monoclinic hafnium(IV) oxide, Zr substitutional on Hf adjacent to a Nb substitutional on Hf (Zr_Hf–Nb_Hf), charge +1, atom: Nb with 7 O at 1.92 to 2.25 Å, part of the defect | r²SCAN ΔSCF (remark: such values missed their lab check, which had only other elements) | ΔEB(Nb 3d) relative to Nb_Hf (q = +1): -0.01 eV | initial-state Nb 3d binding-energy shift with respect to the Nb_Hf defect with charge +1: -0.01 eV | final-state component of the Nb 3d CLS (vs. Nb_Hf with q = +1): 0.00 eV
alpha-gallium mononitride, O substitutional on N adjacent to a Li substitutional on Ga (O_N–Li_Ga), charge 0, spin 1/2, about Cs symmetry, nucleus: N with 3 Ga at 1.94 Å, with the most spin | HSE | site-projected net spin of p character (PAW sphere): 0.514 electrons
hydroxylated (101) surface of α-cristobalite SiO2, 4.9 OH nm⁻², all single silanols, reaction O-V(NMe2)3* + H2O + H2O → O-V(NMe2)2(OH)* + HNMe2 + H2O (co-reactant's ligand exchange; following O-H* + V(NMe2)4 → O-V(NMe2)3* + HNMe2; the grafted V is bonded to one O of the surface), 1.63 nm² cell | RPBE//r²SCAN+rVV10 (remark: r2SCAN+rVV10 missed its lab check on barriers; the reference surface isn't in its lowest form; the reference surface relaxed to a lower form) | ΔE‡ (from the adsorbed state): 1.09 eV | relative energy of the transition state (zero = separated reactants): 0.97 eV | Ea,rev (from adsorbed products): 0.92 eV | effective energy barrier including the desorption step (largest climb from any state to any later state): 1.09 eV
MoO2Br2* + Si* → MoO2Br* + SiBr* on Si-terminated tetragonal MoSi2(112) with a Si precoverage of 16.9 per nm², 1.24 nm² cell | RPBE//rev-vdW-DF2 (remark: the layer has a lower arrangement that the search missed; the surface itself rearranges; the clean surface was searched harder than the layer) | TS energy shift, covered minus clean surface, gas-referenced: 0.04 eV
interstitial O near the interface of ZrO2/SiO2 on Si(001), 2.4 Å into the amorphous SiO2 from interface 3, the second interface of SiO2 with ZrO2, bonded to 2 Si at charge 0, bonded to 2 Si at charge -2, Fermi level at the VBM of Si, against O2 molecules | HISS (remark: one site in one model; the defect moves or rebonds away from this site; not checked against measurements) | formation energy of the 0 charge state: 0.92 eV
MoH3Cl + AlH3 → MoH4 + AlH2Cl (gas-phase ligand exchange) | collision-limit rate theory on PW6B95-D3(BJ)//ωB97X-D3(BJ) (remark: not checked against measurements; no saddle was found, and the real rate may be far lower; the pair may be trapped as a complex) | log10 rate constant (upper bound, cm3 molecule-1 s-1, 100 °C, high-P limit): -9.6 | log10 rate constant (upper bound, cm3 molecule-1 s-1, 200 °C, high-P limit): -9.6 | log10 rate constant (upper bound, cm3 molecule-1 s-1, 300 °C, high-P limit): -9.6 | log10 rate constant (upper bound, cm3 molecule-1 s-1, 400 °C, high-P limit): -9.6
wurtzite-type ZnS with cadmium substituted on 25% of the cation sites, stress-free, one quasi-random Zn36Cd12S48 cell, uniform polarization reversal through the layered hexagonal structure | LDA (remark: not checked against measurements) | ferroelectric switching barrier: 317.5 meV per formula unit | energy difference between the reversed and initial states at fixed dopant positions: 0.2 meV per formula unit | ferroelectric polarization Ps along c, half of the total reversal 2P_s: 63.0 μC cm⁻²
gaseous PdF(hfac)⁻, doublet, anion of: fluoro(hexafluoroacetylacetonato)palladium | ωB97X-D3(BJ) | Pd(center)–F(ligand) distance: 2.008 angstrom | shortest Pd–O bond length (central atom to ligand): 2.125 angstrom | largest Pd–O separation between centre and ligand: 2.349 angstrom | min ∠F-Pd-O: 106 degrees | maximum bond angle θ(F-Pd-O): 169 degrees | O–Pd–O valence angle: 85 degrees